DFT results

[r2SCAN meta-GGA] ZrCuTlSe3 [Cmcm]: magnetic moment per atom = 0.00 μB/atom
[r2SCAN meta-GGA] SnGeO3 [R-3]: mean atomic volume = 15.4 Å³/atom
[DFT (PBE)] aluminum antimonide: E_f = -0.17 eV/atom [expt.: formation enthalpy -12.44 kcal/mol (sphalerite, 298 K, extrapolated from 800 K with constant ΔCp, solid-electrolyte emf)]
[r2SCAN+U] post-spinel V2NaO4: E_f = -2.44 eV/atom
[r2SCAN meta-GGA] Hf3GeC2 [P63/mmc]: magnetic moment per atom = 0.00 μB/atom
[r2SCAN meta-GGA] Sc3AlB4O12 [R32]: density ρ = 3.24 g/cm^3, decomposition energy (negative if stable) = 201 meV/atom, cohesive energy Ec = 6.72 eV/atom
[DFT (PBE)] FeV2B6 [P6/mmm]: E_f = -0.54 eV/atom
[PET-OMAD, Reuss's bound at 300 K (on a structure that the potential relaxed and DFT didn't)] LiZn2BO4 [Pc]: Reuss bulk modulus at 300 K from a machine-learning interatomic potential = 132 GPa
[r2SCAN meta-GGA] Sr2PI [R-3m]: ε_elec from r2SCAN = 5.14
[HSE06 hybrid DFT] NiMnS2 [Pmc21]: computed band gap = 0.24 eV
[r2SCAN+rVV10] Ni5V4Sb5 [I-4] (remark: the magnetic order is undecided): magnetic moment per atom = 0.00 μB/atom
[r2SCAN+U] Pt2PdNiO6 [Pbam]: E_f = -0.84 eV/atom